First-principles data

1. Ge2IBr3, sheet: PBEsol calculated band-gap energy 2.00 eV
2. 4H-zinc sulphide(11-20) surface, 3.8 Å film: PBEsol IP 6.21 eV [lab value: ZnS (phase not stated): ionisation energy = 7.5 eV (photothreshold)]
3. α-cristobalite GeO2 (P41212), (001) surface, 9.1 Å film: r2SCAN (remark: doubtful: it includes the strain energy of another functional's geometry) specific surface energy 1.65 J m-2
4. NiMg (Pm-3m), (110) surface, 12.8 Å film: PBE (remark: doubtful: it includes the strain energy of another functional's geometry) specific surface energy 1.15 J m-2
5. anatase-type ZrO2 (I41/amd), (100) surface, 10.1 Å film: MACE-MPA-0 (machine-learned potential) specific surface energy 0.86 J m-2 [lab value: ZrO2 (monoclinic, P21/c): mean surface energy = 2.9 J/m² (surface enthalpy, hydrated surface, averaged over facets, calorimetry on nanoparticles)]
6. AuLi₃ (No. 225), Ga_Li center (next to 8 Li), 1 in 24: PBEsol (remark: doubtful) ΔE_sub -0.25 eV
7. silicon disulfide (No. 137), sheet, 3 layers: r2SCAN+D3(BJ) conduction band minimum below the vacuum level 3.88 eV
8. HfTiCN (No. 160), neutral Va_Hf center, 28-atom cell, from the pure elements: MS2 (remark: doubtful: it includes the strain energy of another functional's geometry) formation energy 5.40 eV